Simulation summary

We ran PET-OMAD-S (machine-learned potential) on GeSi$_3$ (P$\bar{4}$m2) ((001) in-plane biaxial strain of -1.5%) and found that its average volume per atom is 20.3 A^3/atom.

We ran DFT (PBEsol) on InTiGa2 (P4/mmm) and found that its average volume per atom is 17.1 A^3/atom.

When Sn$_2$Ge$_2$STe$_3$ (R3m) ((0001) in-plane biaxial strain of +3%) is calculated with DFT-LDA, the average volume per atom is 27.2 A^3/atom.

When SnSeS4 (P2/m) (at 8 GPa) is calculated with rVV10, the average volume per atom is 19.7 A^3/atom.

We ran r2SCAN meta-GGA on Sc$_3$SbBi$_2$ (P$\bar{3}$m1) and found that its average volume per atom is 26.6 A^3/atom.

When ZnMgTe$_2$ (Pmc2$_1$) is calculated with CHGNet 0.3.0 (machine-learned potential), the average volume per atom is 31.8 A^3/atom.

We ran CHGNet 0.3.0 (machine-learned potential) on Mo$_2$VTiO$_6$ (R3) (remark: doubtful: it relaxed to a cell whose proportions differ from the given one's by over 8%) and found that its average volume per atom is 11.8 A^3/atom.

We ran r2SCAN meta-GGA on Pt$_2$HfMg (Fm$\bar{3}$m) and found that its average volume per atom is 16.9 A^3/atom.

When Y$_2$La$_3$Mg (P4/mmm) (+1.5% uniaxial deformation along [110]) is calculated with OFR2, the average volume per atom is 33.2 A^3/atom.

We ran MACE-MPA-0 (machine-learned potential) on AgPt$_2$LaSi$_2$ (P$\bar{3}$m1) and found that its average volume per atom is 18.9 A^3/atom.

We ran DFT (PBEsol) on In$_3$PSb$_2$ (Pmm2) and found that its average volume per atom is 31.3 A^3/atom.

When Hf2TiMnAl3 (P6mm) (+1% uniaxial strain along [11-20]) is calculated with r2SCAN+rVV10 (remark: doubtful), the average volume per atom is 17.2 A^3/atom.

We ran DFT (PBEsol) on Ga$_3$AsS$_2$ (Immm) and found that its average volume per atom is 17.7 A^3/atom.

We ran DFT (PBEsol) on TiCrNaS$_4$ (Cm) (under an applied pressure of 5 GPa) and found that its average volume per atom is 17.8 A^3/atom.

We ran rVV10 on ZrSe$_2$I$_2$ (C2/m) ((001) in-plane biaxial strain of +1%) and found that its average volume per atom is 33.3 A^3/atom.

We ran r2SCAN+SOC on InTl$_3$K$_2$I$_6$ (C2) and found that its average volume per atom is 43.7 A^3/atom.